Calculated properties

Crystal; Symmetry; Case; Method; Remark; Result
SbTe2; P-3m1, no. 164; (10-11) face; r2SCAN+rVV10; perhaps lowered by a distortion; surface energy γ 0.25 J/m²
CGa3N3Si; Pm, no. 6; temperature: 300, grain: 1000; Boltzmann equation in r2SCAN; -; "isotropic average of the lattice thermal conductivity tensor at 300 K (Boltzmann transport, r2SCAN meta-GGA) 133.64 W m⁻¹ K⁻¹; lowest directional κ_L at 300 K (r2SCAN, phonon BTE) 121.22 W m⁻¹ K⁻¹; lattice thermal conductivity anisotropy ratio κ_max/κ_min at 300 K (BTE, r2SCAN) 1.26; average frequency-normalised phonon linewidth at 300 K (Boltzmann transport, r2SCAN) 0.29 %; fraction of the phonon thermal conductivity carried by interband tunneling at 300 K (r2SCAN BTE) 0.06 %; direction-averaged κ_L (r2SCAN, phonon BTE, 300 K, grain size 1000 nm) 72.38 W m⁻¹ K⁻¹"
Co2FeSc; Fm-3m, no. 225; gap: HSE06; Meep, on r2SCAN; -; "mask's best-focus shift between two pitches 15.6 nm; image contrast of the mask's dense lines 92.6 %"
B2Mn3O6; Pnnm, no. 58; -; r2SCAN+U; without scattering by spins; "lattice thermal conductivity along the a axis at 300 K from the Boltzmann transport equation with r2SCAN+U 4.25 W m⁻¹ K⁻¹; r2SCAN+U phonon thermal conductivity in the b direction at 300 K from the Boltzmann transport equation 4.41 W m⁻¹ K⁻¹; r²SCAN+U Boltzmann transport lattice thermal conductivity κ_lat along [001] at 300 K 3.98 W m⁻¹ K⁻¹; largest eigenvalue of κ_lat (r2SCAN+U, phonon BTE, T = 300 K) 4.41 W m⁻¹ K⁻¹; κ_l,avg (300 K, isotopically pure, BTE, r²SCAN+U) 4.34 W m⁻¹ K⁻¹"
RbAuS3; C2/c; -; strained cells' levels (r2SCAN, without spin-orbit coupling); -; deformation potential E_def of the valence band 0.7 eV
Ho3AlS6; Cmc21; -; r2SCAN+rVV10; 4f moments left out; magnetization M 0.00 μB per atom
Gd2O15W4; P21/c, no. 14; -; HSE06, on the structure from r2SCAN+U, of the electrons alone, at long wavelengths; -; "birefringence magnitude 0.049; index of refraction 1.782"
In2Se6Zn3; R3, no. 146; -; r2SCAN with the gap of HSE06, with independent particles; -; max. principal RI (λ = 1550 nm) 2.57
I4SnSr; C2/m, no. 12; -; HSE; -; magnetization M 0.00 μB per atom
Mg2O9V4; Cc, no. 9; -; r2SCAN+U; -; heat of formation -2.64 eV per atom
Zn2AuF5; Cmcm; -; r2SCAN0; -; calculated bandgap energy 2.91 eV
Ca2SrZn4; Immm, no. 71; (001) face; r²SCAN; -; surface energy γ 0.52 J/m²
CN3Zr4; R-3m, no. 166; -; r²SCAN; -; phonon-limited resistivity at 300 K along the most conductive direction (r2SCAN, with any spin-orbit correction) 15.68 μΩ cm
GeO5Sc2; P21/c, no. 14; -; Boltzmann equation in r2SCAN; -; "fraction of the phonon thermal conductivity carried by interband tunneling at 300 K (r2SCAN BTE) 41.65 %; lattice thermal conductivity anisotropy ratio κ_max/κ_min at 300 K (BTE, r2SCAN) 1.14; lowest directional κ_L at 300 K (r2SCAN, phonon BTE) 1.95 W m⁻¹ K⁻¹; average frequency-normalised phonon linewidth at 300 K (Boltzmann transport, r2SCAN) 5.52 %; average κ_L (r2SCAN, 300 K) 2.12 W m⁻¹ K⁻¹"
CIn2Y6; Fm-3m, no. 225; -; r²SCAN; -; "shear elastic modulus 44 GPa; E-modulus 106 GPa"
Na3Nb4O12; P1, no. 1; -; HSE06, on the structure from r2SCAN; -; optical dielectric constant 4.79